| Compound | Symmetry | Case | Functional | Energy of Cr³⁺'s ⁴T2 band [eV] | Energy of Cr³⁺'s ⁴T1(F) band [eV] |
|---|---|---|---|---|---|
| AlCsMo₂O₈ | P-3m1 | - | NEVPT2 | 2.07 | 3.10 |
| O₆SbScSn | P312 | - | NEVPT2 | 1.45 | 2.32 |
| InO₄V | Cmcm | - | NEVPT2 | 1.81 | 2.84 |
| ScGeSbO6 | P312 | - | NEVPT2 | 1.47 | 2.35 |
| Sr4ScAl3O10 | Pnc2 | - | NEVPT2 | 1.90 | 2.90 |
| ScAlTeO6 | P312 | ion: Cr3+, site: Sc | NEVPT2 | 1.64 | 2.57 |
| AlAsO₄ | Cmcm | - | NEVPT2 | 1.95 | 3.09 |
| AlInO₆Te | P312 | - | NEVPT2 | 1.47 | 2.35 |
| tetragonal InLiO₂ | - | - | NEVPT2 | 1.89 | 2.94 |
| As₄Cs₆LaO₁₆Sc | C2/m | - | NEVPT2 | 1.45 | 2.32 |
| AlMoO₈Re | P-1 | - | NEVPT2 | 1.88 | 2.94 |
| orthorhombic In₂Mo₃O₁₂ | - | - | NEVPT2 | 1.89 | 2.88 |
| Al₂GeO₆Sr | P-1 | - | NEVPT2 | 1.87 | 2.93 |
| AsGeInO₆ | P312 | - | NEVPT2 | 1.42 | 2.28 |
| InLa₃O₆ | R-3 | - | NEVPT2 | 1.98 | 2.97 |
| La3ScO6 | Ia-3 | - | NEVPT2 | 1.65 | 2.58 |